Simulation summary

originally adsorbate-free amorphous HfO₂ following oxygen-to-chlorine exchange (5.0 O removed per nm², 2 Cl added per O removed), 1.20 nm² cell by r2SCAN+rVV10 (remark: a rebuilt layer, which a real surface needn't reach; one patch of a glass that a learned potential made) → average Bader charge before modification on lifted surface Hf bonded to 5 added Cl 2.66 e, mean net Bader charge after modification, lifted surface Hf atoms bonded to 5 added Cl atoms 2.47 e